CsCl-type PdIn (-1% biaxial strain in the (111) plane) was studied in DFT-PBEsol, where its density of electronic states g(E) within roughly 0.2 eV on either side of the Fermi level equals 0.338 states/eV per atom, its average Fermi velocity equals 10.22 10⁵ m/s, its E(ε) − E(0) equals 2.187 meV atom⁻¹ and its avg. in-plane stress (+ = tension) equals -2.329 GPa. tetragonal CaPt3Si in I4mm was studied in DFT-HSE06, where its theoretical electronic band gap equals 0.00 eV.